Calculated properties

formula	symmetry	case	method	result
Fe3C	R-3c	spins parallel	LDA	electronic density of states near the Fermi level (within about 0.2 eV) 0.857 states/eV per atom; spin polarization P close to the Fermi level -39.29 %; maximum spin magnetic moment on a single atom 1.687 μB
tetragonal La2YAg	#139	-	HSE12	electronic density of states near the Fermi level (within about 0.2 eV) 0.770 states/eV per atom